DFT results

Crystal, Symmetry, System, Theory, ΔEf [eV atom⁻¹]
MgSi0.75Ge0.25P2, I-42d, chemically disordered alloy, r2SCAN, -0.49
Mo1.5Cr1.5Ge, Pm-3n, chemically disordered alloy, r2SCAN, -0.02
RhAl0.733Zn0.267, Pm-3m, chemically disordered alloy, r2SCAN, -1.02
Fe1.5In0.5O3, R-3c, chemically disordered alloy, r2SCAN+U, -1.72
CaCu3Co4O12, Im-3, -, r2SCAN+U, -1.21
Mo3S3Se, R-3, chemically disordered alloy, r2SCAN, -0.74
Zn0.75Mn0.25Se, F-43m, random alloy, r2SCAN, -0.86
GeSe0.75S1.25, I-42d, random alloy, r2SCAN+rVV10, -0.36
Cu2Hg0.75Mn0.25SnS4, I-42m, chemically disordered alloy, r2SCAN, -0.44
RuSi0.5Hf0.5, Pm-3m, random alloy, r2SCAN, -0.75
BaRuGe, P4/nmm, -, r2SCAN+rVV10, -0.50
Ag2BeGeS4, I-4, -, r2SCAN, -0.53
InBrF, C2/m, -, r2SCAN+rVV10, -1.73
Ba3Mn1.5V0.5O8, R-3m, chemically disordered alloy, r2SCAN+U, -2.61
ZnGeAs0.75P1.25, I-42d, chemically disordered alloy, r2SCAN, -0.26
Cd2Sn2As3P, C2, -, r2SCAN+rVV10, -0.17
InGaO3, R-3, -, r2SCAN, -1.93
Sn0.259Hf0.741Se2, P-3m1, chemically disordered alloy, r2SCAN+rVV10, -1.23
Bi12MnO20, C2, -, r2SCAN+U, -1.40
Ba2HfO4, I4/mmm, -, r2SCAN, -3.42
V0.5Ge0.5O2, P42/mnm, random alloy, r2SCAN+U, -2.19
Sr6BiFe(BO3)6, R-3, -, r2SCAN+U, -2.88
Mg0.625Zn0.375SiP2, I-42d, chemically disordered alloy, r2SCAN, -0.47
CoTeO4, P2/m, -, r2SCAN+U+rVV10, -1.10